{"compound": "YMn3Ga9", "space_group": "C2/m", "system": "-1.5% uniaxial strain along [001]", "method": "PBEsol", "density of states within about 0.4 eV of the Fermi level [states/eV per atom]": 0.623, "spin polarisation near the Fermi level [%]": -12.37, "largest spin moment on one atom [μB]": 1.755, "energy relative to the unstrained cell [meV/atom]": 1.291, "uniaxial stress, positive in tension [GPa]": -1.914}
{"compound": "Hf2Nb3MoN6", "space_group": "Amm2", "system": "-2% biaxial strain in the (001) plane", "method": "r2SCAN", "density of states within about 0.4 eV of the Fermi level [states/eV per atom]": 0.331, "energy relative to the unstrained cell [meV/atom]": 18.47, "mean in-plane stress, positive in tension [GPa]": -13.77}
{"compound": "TaVSe5", "space_group": "P-1", "method": "AM05", "density of states within about 0.4 eV of the Fermi level [states/eV per atom]": 0.566}
{"compound": "Cr3S4", "space_group": "R-3", "system": "at 8 GPa", "method": "LDA", "density of states within about 0.4 eV of the Fermi level [states/eV per atom]": 0.622}
{"compound": "SnGe12Pb3", "space_group": "Pm", "method": "vdW-DF-cx", "density of states within about 0.4 eV of the Fermi level [states/eV per atom]": 0.120}
{"compound": "NbIrCuAl", "space_group": "P-43m", "method": "PBEsol", "density of states within about 0.4 eV of the Fermi level [states/eV per atom]": 0.527, "energy relative to the F-43m order [meV/atom]": 97.50}
{"compound": "Ge6NbTe8", "space_group": "R-3", "method": "LDA", "density of states within about 0.4 eV of the Fermi level [states/eV per atom]": 0.463}
{"compound": "Ga5Al3NSb7", "space_group": "Pmm2", "method": "PBEsol", "density of states within about 0.4 eV of the Fermi level [states/eV per atom]": 0.166}